Compound, Space group, Method, Density of states within about 0.4 eV of the Fermi energy [states/eV per atom], Spin polarization around the Fermi energy [%], Maximum atom-resolved spin moment [μ_B]
BaSrRu2O6, "I-42m, no. 121", PBEsol, 0.584, -9.07, 0.934